DFT results

| crystal | symmetry | case | theory | remark | ΔHf [eV atom⁻¹] |
|---|---|---|---|---|---|
| BaPdAlSi2 | I4mm | - | r2SCAN meta-GGA | - | -0.5 |
| SnHfSi2O7 | C2 | - | r²SCAN+D3(BJ)-ATM | - | -2.9 |
| Pb3S2BrCl | Cm | - | mBEEF | - | -0.8 |
| RhNi7 | Fm-3m | - | r2SCAN meta-GGA | - | 0.0 |
| HfNi2Si2 | I4/mmm | - | RPA@r²SCAN | - | -0.7 |
| Al2Ga2PAs3 | Pmm2 | - | MS-B86bl | - | -0.5 |
| Ti2Nb2C3 | I4/mmm | - | HSE06 hybrid DFT | doubtful: it includes the strain energy of another functional's geometry | -0.8 |
| ZrW5N6 | P-3m1 | - | PET-OMAD-S (machine-learned potential) | - | -0.3 |
| Ag2CdHfSe2Te2 | Fmm2 | - | r2SCAN meta-GGA | - | -0.6 |
| MgHgSn2As3P | P1 | - | DFT-LDA | doubtful: it includes the strain energy of another functional's geometry | -0.1 |
| Cu2HgSnSeTe3 | Cm | - | MACE-MPA-0 (machine-learned potential) | - | -0.2 |
| YScF6 | Fm-3m | - | DFT-LDA | - | -4.2 |
| Pd5Al3 | Cmmm | - | GGA-PBEsol | - | -0.8 |
| MoNiAs | P-62m | - | DFT-LDA | doubtful: it includes the strain energy of another functional's geometry | -0.3 |
| BaMgCu2Si2 | P-3m1 | - | r2SCAN meta-GGA | - | -0.3 |
| Rb4HFBr2 | P2/m | - | DFT-LDA | - | -1.7 |
| Cd2HgS2Se | P1 | - | rVV10 | - | -0.4 |
| Ti4IrAu | P4/mmm | - | vdW-DF2 | - | -0.5 |
| Y4RuZn3 | P4/mmm | - | r²SCAN-L | - | -0.4 |
| In2AlGaS4 | Cm | - | r²SCAN+D3(BJ) | - | -0.9 |
| In2Ga2SbAs3 | R3m | - | r2SCAN meta-GGA | - | -0.3 |
| K2Mg2SbP | P4mm | 1 + 1 superlattice | PET-OMAD-S (machine-learned potential) | - | -0.6 |
| Ni2CuIn | P4/mmm | - | r2SCAN meta-GGA | - | -0.1 |
| SrAu2Al3 | P6/mmm | - | BEEF-vdW | - | -0.5 |